Simulation summary

formula	symmetry	case	method	remark	result
BiGaBa	P3m1, trigonal	-	PET-OMAD-S (machine-learned potential)	-	elastic constant C44 24.51 GPa; Poisson's ratio (Hill average) 0.298; longitudinal speed of sound in a polycrystal 2.643 km/s; transverse speed of sound in a polycrystal 1.418 km/s; elastic Debye temperature 147.3 K
cubic tantalum carbide	-	(110) biaxial strain, ε = -0.5%	r²SCAN	without LO-TO splitting	highest zone-center phonon frequency 557 cm⁻¹